Formula & Case & Method & Remark & Core-electron binding energy shift ΔCEBE of Zn 2p from the Zn mean in the defect-free film [eV] \\
\hline
non-crystalline InGaZnO4 formed by cooling at 270 kelvin per picosecond & Zn atom (with a share of the trapped electrons; neighbours O at 1.91, 1.94 and 2.07 Å; nearest metal In at 2.66 Å; 1.99 Å from the defect) at an O vacancy holding one H (charge -1; as H on metal; the missing O was bonded to 1 In and 3 Zn; nearest metals In at 1.6 Å, In at 1.8 Å, Zn at 2.0 Å, Zn at 3.6 Å and In at 3.9 Å) & HSE06 ΔSCF on r²SCAN geometries & not checked against measurements; a learned potential made the glass; metals trap two of the electrons, and in HSE06 such forms are almost never as stable as charge +1; includes a lasting rearrangement of the glass; without the cell's charged background, about 0.2 eV higher per unit of positive charge & 0.56 \\